- gaseous Zr(SiMe3)(OMe)3, name: trimethoxo(trimethylsilyl)zirconium: binary-encounter-Bethe (BEB) theory on Hartree-Fock orbitals with an ωB97M-V threshold (remark: not checked against measurements) total electron ionization cross section at 8 eV 0.148 Å², total electron ionization cross section at 10 eV 0.805 Å², total electron ionization cross section at 12 eV 1.60 Å², total electron ionization cross section at 15 eV 4.23 Å², total electron ionization cross section at 20 eV 10.5 Å², total electron ionization cross section at 30 eV 19.8 Å²
- amorphous In-Zn oxide (In:Zn = 5:1), In atom (bonded to 4 O; 3.07 Å from the defect) at interstitial H (charge +1; as a hydroxyl; nearest metals In at 2.6 Å, In at 2.7 Å, In at 2.8 Å, In at 2.9 Å and In at 3.1 Å): HSE06 on r2SCAN geometries (remark: such values missed their lab check, which had only other elements; a learned potential made the glass) ¹¹⁵In NQCC (C_Q) 205 MHz
- subsurface O_i in Cu(111), the most weakly bound atom of an adsorbed layer of 9.9 O atoms/nm² (5 per cell), with the others left on the surface, most stable site up to 2.15 Å deep: rev-vdW-DF2 (remark: the layer reconstructs the surface, and other reconstructions may be lower; a host atom moved far off its site; metastable, as a structure with a displaced host atom lies lower) maximum displacement of a substrate atom due to all O atoms in the supercell 1.35 Å, substrate distortion energy E_dist per cell from all oxygen atoms combined 2.15 eV
- unsupported 8-cation-layer slab model of the (01-12) surface of α-Al2O3 (corundum, R-3c), indexed on a 4.8 × 4.8 × 13.0 Å cell, with 1 × (3 O replaced by 2 N) on each face per 24 Å² cell: r2SCAN+rVV10 (remark: not checked against measurements) average surface M–N_4c bond length 1.95 Å, mean Bader charge of 4-coordinate nitrogen at the surface -2.34 e, average surface M–O_2c bond length 1.78 Å, mean Bader charge of 2-coordinate oxygen at the surface -1.64 e, average surface M–O_4c bond length 1.86 Å, mean Bader charge of 4-coordinate oxygen at the surface -1.72 e
- M-phase (P21/c) HfO2 (-111) film with 6 layers of metal ions and vacuum on both sides, with 2 H2O taken up on each face, doped with 2 Al for Hf and 1 O vacancy per 44 Å² cell, dopants in the second cation layer: r2SCAN+rVV10 (remark: not checked against measurements; sensitive to the arrangement of H; the k-mesh can miss a band edge) ionization potential (IP) at the face nearest the dopants 6.09 eV, ionization energy at the surface far from the dopants 6.48 eV, electron affinity χ on the dopant side 1.42 eV, depth of the conduction band minimum below the vacuum level of the far face 1.81 eV, calculated E_gap (counting any surface states) 4.67 eV
- M-phase (P21/c) ZrO2 (111) film with 6 layers of metal ions and vacuum on both sides, bare, doped with 1 Al for Zr and 1 interstitial H per 49 Å² cell, dopants in the middle layers: one-shot HSE06 on r2SCAN+rVV10 orbitals and geometries (remark: not checked against measurements; the k-mesh can miss a band edge) ionization energy of the surface with the higher vacuum level 7.84 eV, ionisation potential referenced to the lower of the two faces' vacuum levels 7.66 eV, electron affinity (EA) at the higher-vacuum-level face 2.57 eV, E_EA on the low-vacuum-level side of the slab 2.40 eV, calculated E_gap (counting any surface states) 5.27 eV
- bare molybdenum (110) substrate, band of the symmetric Mo-C stretch of C bonded to Co, three Mo and O (mixed with the skeletal bend at C bonded to Co, three Mo and O; one mode per cell) at the reacting site after the step CoCp(CO)2 → Co(C5H5)(CO)* + CO*, 1.1 nm² cell: DFT (PBEsol) (remark: the product may have lower forms) mean internuclear distance r of the bonds taking part in the stretch 2.182 Å
- amorphous In-Ga-Zn-O (In:Ga:Zn = 1:2:1), O atom (bonded to 2 In and 1 Ga; 3.08 Å from the defect) at an O vacancy (charge +2; the missing O was bonded to 2 In and 1 Ga; nearest metals Ga at 2.4 Å, In at 2.4 Å, In at 2.4 Å, Zn at 3.0 Å and In at 3.6 Å): DFT (r2SCAN) (remark: such values missed their lab check; a learned potential made the glass) oxygen-17 quadrupolar coupling C_Q 6.67 MHz, η (EFG) 0.19